amorphous InGaZnO4 (cooled at 270 K/ps), Zn atom (bonded to 4 O at 1.91 to 2.08 Å), defect-free, quenched sample 6 by HSE06 on r²SCAN geometries (remark: such values missed their lab check; a learned potential made the glass; the sign means little, as η is near 1) => electric quadrupole interaction constant C_Q(⁶⁷Zn) -19.5 MHz